DFT results

optB86b-vdW on r2SCAN geometries predicts that interstitial tungsten in hexagonal niobium diboride (#191) (remark: not checked against measurements; it pushes an atom of B off its site) has a solution energy (against bulk W) of 10.22 eV. PBEsol on r2SCAN geometries gives interstitial tin in orthorhombic rhodium monosilicide (#62) (remark: not checked against measurements; it pushes an atom of Si off its site) a solution energy (against bulk Sn) of 3.54 eV. RPBE predicts that vacancy-trapped sulfur in cubic nickel (#225) (ferromagnetic, S next to 12 Ni, including the vacancy's formation, S taken from H2S with release of H2) (remark: not checked against measurements) has a solution energy (without zero-point energy) of 0.93 eV and a solution energy (with zero-point energy) of 0.82 eV. RPBE on rescaled r2SCAN geometries predicts that Cl bound to the Ti vacancy in tetragonal dititanium nitride (#136) (Cl next to 5 Ti and 4 N, including the vacancy's formation, Cl taken from HCl with release of H2, removed Ti referred to the pure element) (remark: not checked against measurements) has a solution energy (without zero-point energy) of 4.05 eV and a solution energy (with zero-point energy from r2SCAN) of 4.06 eV.